Computed values

[r2SCAN+D3(BJ)] hexagonal close-packed Al: bulk modulus = 93 GPa [expt.: Al (Fm-3m): bulk modulus 72.2 GPa (isothermal)]
[PET-OMat-S (machine-learned potential)] rhombohedral PbSi₄C₅ (space group R3m): volume = 12 Å³ per atom